{"formula": "intermediate in the aqueous oxidation of the Si-H bond of Si(OSiH3)(SiH3)2-H (a cluster model of silicon's native oxide) by H2O2 with NH3", "case": "3 further explicit waters, etchant at 1 mol/L, its parts already together, multistep oxidation; at this point: adduct", "xc": "ωB97M-V/SMD//B3LYP-D4", "Si-H Wiberg bond order (bond to the leaving group)": 0.88, "IAO net charge q(Si) of the central atom [e]": 0.72, "IAO partial charge of the leaving hydrogen atom [e]": -0.18}
{"formula": "second transition state in the aqueous oxidation of the Si-H bond of SiF3-H by H2O2 with F⁻", "case": "3 further explicit waters, etchant at 1 mol/L, its parts already together, multistep oxidation; at this point: Si-O forms and H transfer", "xc": "ωB97M-V/SMD//B3LYP-D4", "Si-H Wiberg bond order (bond to the leaving group)": 0.82, "IAO net charge q(Si) of the central atom [e]": 1.77, "IAO partial charge of the leaving hydrogen atom [e]": -0.24, "Si-O Wiberg bond order (forming bond)": 0.08}
{"formula": "first transition state in the aqueous oxidation of the Si-H bond of SiH(SiH3)F-H (a cluster model of silicon) by peracetic acid", "case": "3 further explicit waters, etchant at 1 mol/L, multistep oxidation; at this point: Si-O forms and H transfer", "xc": "ωB97M-V/SMD//B3LYP-D4", "Si-H Wiberg bond order (bond to the leaving group)": 0.91, "IAO net charge q(Si) of the central atom [e]": 0.91, "IAO partial charge of the leaving hydrogen atom [e]": -0.18, "Si-O Wiberg bond order (forming bond)": 0.32}
{"formula": "the second transition state in the aqueous oxidation of the Si-H bond of SiH2(SiH3)-H (a cluster model of silicon) by H2O2 with NH3", "case": "3 further explicit waters, etchant at 1 mol/L, its parts already together, multistep oxidation; at this point: H-O forms, Si-H breaks and O-O breaks", "xc": "ωB97M-V/SMD//B3LYP-D4", "Si-H Wiberg bond order (bond to the leaving group)": 0.54, "IAO net charge q(Si) of the central atom [e]": 0.64, "IAO partial charge of the leaving hydrogen atom [e]": -0.19}